Computed values

ZrSnS2Se2 (C2/m), two-dimensional (2D) nanosheet, thickness 1 layer | HSE06+D3 | ionisation energy: 6.73 eV
AlSCl (P3m1), two-dimensional (2D) nanosheet, layer count 3 | DFT-LDA (remark: doubtful) | ionisation energy: 7.85 eV